Crystal	System	Theory	Remark	Result
SiH3N(CH3)2 on Si-terminated NbSi2(10-12) with 9.1 Cl atoms per nm² preadsorbed	surface cell area 1.53 nm²	rev-vdW-DF2	this method missed its lab check on clean surfaces; the surface itself rearranges; an adsorbed state may be short-lived; it may split as it lands; the layer has a lower arrangement that the search missed; the search may have missed a lower arrangement of the layer; may include a further rebuilding of the surface; it binds differently on the clean surface	weakening of adsorption relative to the clean surface (positive if weaker) 1.23 eV
the reaction Al(CH3)2BrCl* + ZrBr3* → Zr(CH3)Br3* + Al(CH3)BrCl* on Al-terminated D023-ZrAl3(110)	-	optB88-vdW//rev-vdW-DF2	this method puts whole depositions too far uphill	ΔE_r (each adsorbed species calculated separately) -0.77 eV
rutile titanium(IV) oxide	Co_{Ti}, charge -1, spin 2, about D2h symmetry, nucleus: O with 2 Ti at 1.93 to 1.94 Å and 1 Co at 1.97 Å, 1.97 Å from the atom with the most spin, mean of 2 alike	r2SCAN on HSE06 geometries	the ground state is unsure; in a test radical the isotropic part was over 25% off the all-electron value	isotropic hyperfine parameter a for ¹⁷O -17.8 MHz; ¹⁷O dipolar hyperfine coupling T (A∥ = a_iso + 2T) -2.37 MHz
V_O + 2 H near the amorphous SiO2/amorphous InGaZnO4 interface, model 2	a-InGaZnO4 side of interface 1, d = 3.2 Å	DFT-r2SCAN	one site in one model; the defect moves or rebonds away from this site; a lower state of another sort isn't counted; an unsure charge correction; a lower structure may be missing; the passivant doesn't stay bonded at the defect; its depth differs with its charge; not checked against measurements	E_B (positive = exothermic binding) from 2 atomic H, same charge +2 on both sides of the reaction 5.02 eV